First-principles data

r2SCAN with HSE06 band edges gives a-HfO2 with a crystalline Nb3Ru metal gate, with 2 interfacial O atoms per nm² (remark: a learned potential made the glass; doubtful) a p-SBH of 3.855 eV.
r2SCAN+rVV10 gives Pnma SnS(100)/P2_1/c As2Se3(010) a separation work of 0.35 J/m^2, a d_min (film–substrate) of 3.32 Å and an interface dipole of -0.06 eV.
r2SCAN+rVV10 with HSE06 band edges gives P-3m1 HfS2(0001) on Cmc2_1 Si2N2O(110) a valence band discontinuity ΔEv (positive if higher in HfS2) of 0.09 eV and a conduction band discontinuity ΔEc (positive if higher in HfS2) of -4.71 eV.
r2SCAN+rVV10 with HSE06 band edges predicts that Cmc2_1 Si2N2O(110) on Pbcn MgNb2O6(010) has a valence band discontinuity ΔEv (positive if higher in Si2N2O) of 1.94 eV and a conduction band discontinuity ΔEc (positive if higher in Si2N2O) of 3.41 eV.
r2SCAN+rVV10 gives Pnma GeS(001) on Fm-3m RbI(100) a separation work of 0.19 J/m^2, a d_min (film–substrate) of 3.46 Å and an interface dipole of 0.29 eV.
HSE06 + SOC gives the interface of Zn0.8125Mg0.1875O with ZnO (substrate: GaN(0001)) (remark: this method failed a lab check: barrier for holes) a valence band discontinuity ΔEv (positive if higher in Zn0.8125Mg0.1875O) of -0.139 eV.
r2SCAN+rVV10 with HSE06 band edges predicts that Ti(0001) on K-ended KMgF3(001) (cubic perovskite structure) (remark: the interface didn't stay intact) has an n-SBH of 2.73 eV.
r2SCAN with HSE06 band edges predicts that the CoSi2/SiGe(100) contact has an n-SBH of 0.72 eV and a p-SBH of 0.32 eV.
r2SCAN+rVV10 gives P4/nmm ZrSiS(001)/P4_2/mnm GeO2(100) (remark: this method failed a lab check: work of separation) a separation work of 0.27 J/m^2.
r2SCAN+rVV10 predicts that W(110)/rutile-type MgF2(101) has an interface distance d_int of 2.15 Å.
r2SCAN+rVV10 gives Fd-3m HfW2(100)/C2/c Bi2Ti4O11(100) a d_min (film–substrate) of 1.88 Å and an interface dipole of 0.13 eV.
r2SCAN with HSE06 band edges gives TaAl3 on AlGaN2(10-10) (remark: this method failed its lab check) an n-SBH of 1.22 eV and a p-SBH of 2.96 eV.
r2SCAN+rVV10 gives Pm-3m FeNi3(111) on P63/mmc LiNbO2(0001) (remark: this method failed a lab check: work of separation) a separation work of 1.03 J/m^2.
r2SCAN+rVV10 predicts that Pnna BiNbO4(110) on C2/c LaNbO4(110) has a separation work of 1.17 J/m^2, a d_min (film–substrate) of 2.09 Å and an interface dipole of 1.63 eV.
r2SCAN+rVV10 with HSE06 band edges predicts that P4_2/mnm TaO2(100) on top of P3_121 GaPO4(0001) (remark: this method failed a lab check: a barrier's change between two metals on one substrate) has an n-SBH of 2.27 eV and a p-SBH of 4.45 eV.
r2SCAN+rVV10 gives P6_3mc BeO(11-20)/F-43m GaSb(110) a separation work of 0.21 J/m^2, a d_min (film–substrate) of 3.10 Å and an interface dipole of 0.03 eV.